Formula, Symmetry, Method, Shear modulus G [GPa], E [GPa]
Li2NiO2, R-3m, r2SCAN+U+rVV10, 76, 187
NaLiLa7Co4Zn4B4, I4mm, r2SCAN+rVV10, 30, 74